Within HSE06, Y₄Si₂C (C2/m, no. 12) is found to have a maximum absolute site-projected moment within Y spheres of 0.14 μB. Within r2SCAN, ZrPtAl5 (P4/mmm) is found to have an ε1 at 633 nm of 0.68 and an ε2 at 633 nm of 18. Within r2SCAN, SrAu₂Sn (P6₃/mmc, no. 194) is found to have a calculated energy band gap of 0.0 eV. Within HSE06, C₄H₁₄O₈P₂Zn (C2/c, no. 15) is found to have a calculated minimum direct energy gap of 7.21 eV and a calculated Eg^SOC of 7.18 eV. Sr₂CuNSe (P4/mmm, no. 123) was studied in r2SCAN, where its abs(CQ) for Cu equals 50.6 MHz, its highest nuclear quadrupole resonance frequency of copper equals 25.3 MHz, its Vzz(N) equals 4.42 ×10²¹ V/m², its η of the EFG at N equals 0.00, its abs(CQ) for N equals 2.18 MHz and its highest nuclear quadrupole resonance frequency of nitrogen equals 1.64 MHz. Ca₃TaNb₂N₆ (C2/m, no. 12) was studied in r2SCAN, where its bare Drude plasma energy equals 4.71 eV, its smallest principal value of unscreened ħω_p equals 3.48 eV, its lowest volume plasmon energy Ep equals 14.01 eV, its absorptance averaged over the solar spectrum in the opaque limit equals 55 %, its visible light transmittance of a 10 nm film equals 58 % and its hyperbolic spectral bandwidth Δ(ħω) equals 0.23 eV. Within r2SCAN, the 121Sb Mössbauer spectrum of Ni₁₂Al₃Sb (P4/mmm, no. 123) is found to have an isomer shift at Sb nuclei (InSb standard) of 2.75 mm/s, a Sb quadrupole interaction eQV_zz of -2.75 mm/s, a Vzz(Sb) of 6.27 ×10²¹ V/m² and a η of the EFG at Sb of 0.00. Within r2SCAN, Pd₅CuAl₄ (P4/mmm, no. 123) is found to have a g(EF) of 0.33 per eV per atom. Within HSE06, Ca₂ZnSb₂ (P2₁/c, no. 14) is found to have a calculated minimum direct energy gap of 0.83 eV, a calculated Eg^SOC of 0.61 eV and a calculated minimum direct band gap with spin-orbit coupling of 0.61 eV. Within r2SCAN, SrRu₂Ge₃ (Cmcm, no. 63) is found to have an imaginary part of the dielectric constant due to interband transitions at 3 eV of 8.9 and an imaginary part of the dielectric constant due to interband transitions at 5 eV of 8.9. CaAuGaAl (Cmc2₁, no. 36) was studied in r2SCAN, where its number of 5d electrons per gold atom in filled states equals 9.6, its DOS-weighted average of E − EF over occupied Au 5d states equals -5.45 eV, its number of 4s electrons per gallium atom in filled states equals 1.3, its DOS-weighted average of E − EF over occupied Ga 4s states equals -6.45 eV, its number of 4p electrons per gallium atom in filled states equals 2.6 and its DOS-weighted average of E − EF over occupied Ga 4p states equals -2.88 eV. Within r²SCAN+rVV10, BaMg6Bi4 (I4/mmm) is found to have a ρλ along the worst axis of 30.4 ×10⁻¹⁶ Ω m². NaPuMo2O8 (I-4) was studied in r²SCAN shifted to the HSE06 gap, where its refractive index in the long-wavelength limit equals 2.16, its high-frequency dielectric constant equals 4.65, its index of refraction at 589 nm equals 2.27, its Δn(λ → ∞) equals 0.073, its Δn at 589 nm equals 0.092 and its E_onset (direct absorption, α = 1/μm) equals 2.49 eV. Li₄Ce₃Sn₄ (Immm, no. 71) was studied in r2SCAN, where its atomic volume equals 24 Å^3/atom. Within r2SCAN, Nb12WO33 (C2) is found to have a Vzz(W) of 18.8 ×10²¹ V/m² and a η of the EFG at W of 0.14. Within r2SCAN, Sr₂ZnS₃ (Pnma, no. 62) is found to have an elastic constant C11 of 78.8 GPa, an elastic constant C12 of 33.3 GPa, an elastic constant C13 of 39.2 GPa, an elastic constant C22 of 106 GPa, an elastic constant C23 of 27.5 GPa and an elastic constant C33 of 88.4 GPa. Within r2SCAN, ZrAuGaAl (Pmmm, no. 47) is found to have a Vzz(Zr) of -1.36 ×10²¹ V/m², a η of the EFG at Zr of 0.54, an abs(CQ) for Zr of 5.78 MHz, a highest nuclear quadrupole resonance frequency of zirconium of 1.65 MHz, a Vzz(Ga) of 9.54 ×10²¹ V/m² and a η of the EFG at Ga of 0.19. La₂BiO₅ (C2, no. 5) was studied in r2SCAN, where its shear modulus G equals 34.7 GPa, its Young's modulus (Y) equals 92.7 GPa, its lateral contraction ratio ν equals 0.33, its theoretical density equals 6.95 g/cm^3, its incompressibility K equals 91.3 GPa and its universal elastic anisotropy index equals 2.3. NH4FrF2 (Pnma) was studied in r2SCAN, where its effective hole mass parallel to b equals 3.4 m_e, its hole effective mass along a equals 6.7 m_e and its c-axis hole effective mass equals 13 m_e. Within HSE06, LaBiZnFeO6 (Pc) is found to have a calculated minimum direct energy gap of 1.21 eV and a calculated Eg^SOC of 1.00 eV. Within r2SCAN, Zr2Pd3Zn (P4mm) is found to have a bare Drude plasma energy of 3.53 eV, a smallest principal value of unscreened ħω_p of 2.86 eV, a lowest volume plasmon energy Ep of 11.57 eV, an absorptance averaged over the solar spectrum in the opaque limit of 51 %, a visible light transmittance of a 10 nm film of 25 % and a hyperbolic spectral bandwidth Δ(ħω) of 0.00 eV. CaPdN (P4₂/mmc, no. 131) was studied in r2SCAN, where its ε1 at 633 nm equals 0.98 and its ε2 at 633 nm equals 4.7. ordered Sn₀.₈₇₅Ge₀.₁₂₅O₂ (Immm, no. 71) was studied in r2SCAN, where its elastic constant C11 equals 424 GPa, its elastic constant C12 equals 8.7 GPa, its elastic constant C13 equals 164 GPa, its elastic constant C22 equals 425 GPa, its elastic constant C23 equals 142 GPa and its elastic constant C33 equals 452 GPa. La3GdO4Cl4 (Pmm2) was studied in r2SCAN, where its largest sphere-integrated spin magnetic moment equals 6.86 μB. Within r²SCAN+rVV10, TlGa₃Cl₈ (C2/m, no. 12) is found to have an E above hull of 44 meV atom⁻¹, a cohesive energy (E_coh) of 3.12 eV atom⁻¹, a theoretical density of 3.31 g/cm^3 and a formation enthalpy with spin-orbit coupling of -1.271 eV atom⁻¹. Within r2SCAN, Zr₅CdPb₃ (P6₃/mcm, no. 193) is found to have a L* value of 74, a CIELAB a* of 1, a yellowness (b*) of 3 and a C* value in CIELAB color space of 4. CrPaTe₄ (C2/m, no. 12) was studied in r²SCAN+rVV10, where its E above hull equals 53 meV atom⁻¹, its cohesive energy (E_coh) equals 4.13 eV atom⁻¹, its theoretical density equals 6.81 g/cm^3 and its formation enthalpy with spin-orbit coupling equals -0.709 eV atom⁻¹. Cu₂Zn₈Al (C2/m, no. 12) was studied in r2SCAN, where its L* value equals 94, its CIELAB a* equals -1, its yellowness (b*) equals 5 and its C* value in CIELAB color space equals 5. Within r2SCAN, MgFeSn₂ (Cmcm, no. 63) is found to have a g(EF) of 0.48 per eV per atom. Within r2SCAN, Ni₂RuRh₂ (P3̄m1, no. 164) is found to have a Vzz(Ni) of 0.12 ×10²¹ V/m², a η of the EFG at Ni of 0.00, an abs(CQ) for Ni of 0.481 MHz, a highest nuclear quadrupole resonance frequency of nickel of 0.241 MHz, a Vzz(Ru) of 1.61 ×10²¹ V/m² and a η of the EFG at Ru of 0.00. Within r²SCAN+rVV10, Y8Bi3AsTe4 (R-3m) is found to have a number of 4d electrons per yttrium atom in filled states of 2.1, a number of 6s electrons per bismuth atom in filled states of 1.6, a DOS-weighted average of E − EF over occupied Bi 6s states of -11.54 eV, a number of 6p electrons per bismuth atom in filled states of 3.9, a DOS-weighted average of E − EF over occupied Bi 6p states of -2.94 eV and a number of 4s electrons per arsenic atom in filled states of 1.5. perovskite-type SmRh₃B was studied in r2SCAN, where its number of 5d electrons per samarium atom in filled states equals 2.1, its DOS-weighted average of E − EF over occupied Sm 5d states equals -2.66 eV, its number of 4d electrons per rhodium atom in filled states equals 8.3, its DOS-weighted average of E − EF over occupied Rh 4d states equals -2.48 eV, its number of 2p electrons per boron atom in filled states equals 2.4 and its DOS-weighted average of E − EF over occupied B 2p states equals -4.24 eV.